{"compound": "GaN", "system": "cadmium-zinc pair (Cd_Ga–Zn_Ga), charge 0, spin 1, about C1 symmetry, nucleus: Ga with 4 N at 1.94 to 1.95 Å, 4.77 Å from the atom with the most spin", "method": "PBEsol on HSE06 geometries", "remark": "the isotropic part lacks core polarization", "gallium-69 contact hyperfine constant [MHz]": -17.0, "anisotropic part (A∥ − a_iso)/2 of the ⁶⁹Ga hyperfine interaction [MHz]": 0.45}